| Formula | System | Method | Remark | Initial-state ΔBE(O 1s) vs. the O mean in the defect-free film [eV] | O 1s binding energy shift in the initial-state approximation, relative to the same atom without the defect [eV] |
|---|---|---|---|---|---|
| amorphous InGaZnO4 of low density (5.24 g/cm³) | O atom (bonded to 3 In and 1 Zn; 3.32 Å from the defect) at an O vacancy holding one H (charge +1; as H on metal; the missing O was bonded to 1 In, 1 Ga and 1 Zn; nearest metals Ga at 1.6 Å, Zn at 2.1 Å, In at 2.5 Å, Zn at 3.0 Å and In at 3.6 Å) | r²SCAN | not checked against measurements; a learned potential made the glass; without the cell's charged background, about 0.2 eV higher per unit of positive charge; with the core hole its sign may differ | 0.10 | 0.11 |